First-principles data

We ran r2SCAN+rVV10 on (Mg, Zr)-codoped w-AlN with Mg on 16.7% and Zr on 16.7% of cation sites ((0001) film, ε$_{xx}$ = ε$_{yy}$ = -1%, single SQS cell (Al$_{32}$Mg$_{8}$Zr$_{8}$N$_{48}$)) and found that its Al effective coordination number is 3.9, its mean bond length around Al is 1.896 Å, its Mg effective coordination number is 3.9, its mean bond length around Mg is 2.053 Å, its Zr effective coordination number is 3.9 and its mean bond length around Zr is 2.055 Å.
We ran DD-RSH-CAM on an interstitial N atom in monoclinic hafnium(IV) oxide (remark: the guest may have taken a host atom's site) and found that its nearest-neighbour distance d$_{NN}$ of N (neighbour: Hf), charge -3 is 2.08 Å.
We ran DFT-r2SCAN on interstitial C at a Σ17 61.9° (1 $\bar{5}$ 5)/($\bar{7}$ $\bar{1}$ 1) asymmetric GB in bcc Mo (site ranked 61 of 64 by stability with a machine-learned interatomic potential (1 = most stable), 0.71 solute atoms/nm²) and found that its nearest-neighbor C-Mo distance (shortest) is 1.94 Å, its Bader charge of the C solute is -1.55 e and its Voronoi volume of the carbon solute atom is 9.3 Å^3.
We ran scalar-relativistic LDA on a pair of neutral Li and Bi atoms in vacuum (lowest state found, referenced to the free atoms) (remark: not checked against measurements; lacks spin-orbit coupling, which matters here) and found that its interaction energy ΔE$_{int}$ at 1.3 Å is 12.23 eV, its interaction energy ΔE$_{int}$ at 1.4 Å is 8.289 eV, its interaction energy ΔE$_{int}$ at 1.5 Å is 5.631 eV, its interaction energy ΔE$_{int}$ at 1.6 Å is 3.825 eV, its interaction energy ΔE$_{int}$ at 1.8 Å is 1.168 eV and its interaction energy ΔE$_{int}$ at 2 Å is -0.370 eV.